Simulation summary

- ruthenium deposition on the (10-11) face of Ru by thermal ALD cycles of Ru(acac)2(CO)2/O3/H2, doses: 10 Pa for 2 s then 100 Pa for 10 s then 100 Pa for 10 s, with 5 s purges, acac: acetylacetonate: a mean-field microkinetic model on optB88-vdW//rev-vdW-DF2 (worse than guessing on published processes) (remark: this model missed its lab check; the precursor already loosens a ligand as it lands; the model has no sink for the precursor's carbon, so any that stays limits growth; saturation is unsure, as dense layers rebuild the surface; self-limited growth) net number of Ru atoms deposited per unit area per cycle at 100 °C 1.2 atoms/nm², net number of Ru atoms deposited per unit area per cycle at 200 °C 1.7 atoms/nm², net number of Ru atoms deposited per unit area per cycle at 300 °C 2.4 atoms/nm², net number of Ru atoms deposited per unit area per cycle at 400 °C 2.9 atoms/nm²